Simulation summary

[HSE] Sc2Ti2Ge2N(100) slab (#139), 10.0 Å thin film (remark: doubtful: it includes the strain energy of another functional's geometry): E_surf = 1.69 J/m²
[BLYP] cesium gold bromide (Cs2AuBr7) (#139), (100) face, 8.0 Å thin film (remark: doubtful: it includes the strain energy of another functional's geometry): E_surf = 0.07 J/m²
[r²SCAN] magnesium cadmium telluride (MgCdTe2) (#160), (11-20) face, 11.4 Å thin film: E_surf = 0.33 J/m²
[GGA-PBEsol] intermetallic Co4PdNi(010) slab (#38), 3.8 Å thin film: E_surf = 2.59 J/m²